Computed values

[DFT (PBEsol)] AlGaScN3 (I4mm), biaxial ε_∥ = -3%, (001) plane: hole effective mass m_h* harmonically averaged over directions = 0.260 mₑ, E_strain = 22.50 meV/atom, mean in-plane normal stress in the tension-positive convention = -12.81 GPa
[DFT (PBE)] PtK2C2 (P-3m1), (0001) plane strained biaxially by +2%, remaining dimensions unchanged (remark: doubtful): hole effective mass m_h* harmonically averaged over directions = 0.498 mₑ